β-FeP4 in C2/c, (001) surface, ending in P over P and Fe, from the bulk band edges by DFT-r2SCAN => electron affinity (EA) 4.76 eV
orthorhombic SrGe2B2O8(100) surface in Pnma, #62, terminated by O (out of 3 O) over 2 B, 2 O (out of 3 O) and 2 O, from the bulk band edges by DFT-r2SCAN => electron affinity (EA) 2.46 eV
monoclinic neodymium niobate(11-1) surface, terminated by O over Nd, from the bulk band edges by DFT-r2SCAN (remark: 4f levels left out) => electron affinity (EA) 1.38 eV
Ga3AlP4 in I-42m, (102) surface, ending in Ga3AlP4 over Ga3AlP4, from the bulk band edges by DFT-HSE06 => electron affinity (EA) 3.60 eV
orthorhombic antimony(III) sulfide(201) surface, terminated by S over 2 Sb, from the bulk band edges by DFT-HSE06 => electron affinity (EA) 3.93 eV
orthorhombic titanium oxybromide (TiOBr) in Pmmn, #59, (001) facet, terminated by Br over Ti, from the bulk band edges by r2SCAN+U+rVV10 => electron affinity (EA) 4.61 eV
cubic silver niobium oxide(210) surface, terminated by half a plane of AgO over NbO2, from the bulk band edges by DFT-HSE06 => electron affinity (EA) 4.20 eV
orthorhombic ZnBeSe2(010) surface in Pna2_1, #33, terminated by Se over ZnBe, pattern: 2 of 2 that end so, from the bulk band edges by DFT-HSE06 => electron affinity (EA) 2.66 eV